DFT results

Within PBEsol on r2SCAN geometries, interstitially incorporated B in amorphous ZrB<sub>2</sub> (largest interstitial voids as initial sites, relaxed, arithmetic mean over sites) (remark: not checked against measurements; a learned potential made the glass) is found to have a formation energy in the B-rich limit (bulk B reference) of -0.54 eV.
Within ωB97X-D3(BJ), the gas-phase protolysis MoCl5 + PH3 → Mo(PH2)Cl4 + HCl is found to have a reaction entropy change ΔS at 298 K and a pressure of 1 bar of -6.0 J/(mol K) and a zero-point energy correction to the reaction enthalpy of -0.5 kJ mol⁻¹.
Within rev-vdW-DF2, interstitially dissolved S in the subsurface region of Ti<sub>5</sub>Si<sub>3</sub>(0001) terminated by Si and Ti (S in its lowest-energy position at 2.15–4.3 Å depth, 2.1 atoms nm⁻²) is found to have a maximum host-atom displacement of 0.17 angstrom and an energy cost of distorting the host lattice of 0.34 eV.
The reaction GeH4(g) → GeH3* + H* (dissociative adsorption; GeH3 goes to the N atom and H to the In atom) at two bonded surface atoms (bare In and bare N) on clean InN(11-20) surface (lateral cell area of 1.40 nm²) was studied in HSE06-D3(BJ)//r2SCAN+rVV10 (remark: r2SCAN+rVV10 missed its lab check on barriers), where its activation barrier relative to the adsorbed state equals 0.57 eV, its apparent barrier referenced to separated reactants equals -0.03 eV, its energy barrier of the reverse step equals 1.68 eV and its overall reaction barrier, maximum energy rise from any state to a subsequent state equals 0.57 eV.
the gas-phase abstraction Al(CH3)3 + NH2 → Al(CH2)(CH3)2 + NH3 was studied in ωB97X-D3(BJ), where its reaction entropy change ΔS at 298 K and a pressure of 1 bar equals 6.3 J/(mol K) and its zero-point energy correction to the reaction enthalpy equals 7.6 kJ mol⁻¹.
Mo(CH3NCH2)(N(CH3)2)3 adsorbed on Mo/Si-terminated tetragonal MoSi2(110) was studied in optB88-vdW//rev-vdW-DF2 (remark: the same calculation in rev-vdW-DF2 missed its lab check), where its formation energy referenced to solid Mo and gas-phase CH<sub>4</sub>, NH<sub>3</sub> and H<sub>2</sub> equals 4.95 eV.
Within LAK on r2SCAN geometries, W_Ti-doped cubic SrTiO<sub>3</sub> (Pm-3m) at 6.25% Ti-site occupancy (1.0×10^21 cm^-3) (non-SOC calculation, ordered array of neutral impurities, host at its undoped r2SCAN lattice constants) (remark: the same calculation in HSE06 missed its lab check) is found to have a computed energy gap change of the dopant-free host with an equal number of excess electrons in a homogeneous neutralizing background of 0.181 eV, a conductivity effective mass of the undoped host with an equal electron concentration in jellium of 0.824 m_e and an intraband plasma frequency of the pure host at equal electron doping with a homogeneous neutralizing background of 1.87 eV.
Rh_6 on OH-covered monoclinic HfO<sub>2</sub>(-111) (terminal OH: 2.3 nm⁻², bridging OH: 2.3 nm⁻²) (minimum-energy configuration found, non-reacted with the surface) was studied in GGA-PBEsol (remark: the same calculation in r2SCAN+rVV10 missed its lab check; rests on an intact structure that is metastable against reacting with the surface; a cluster reacted with the surface in this method), where its fragmentation energy into adsorbed clusters of 4 and 2 atoms equals 2.49 eV and its fragmentation energy into adsorbed clusters of 3 and 3 atoms equals 4.32 eV.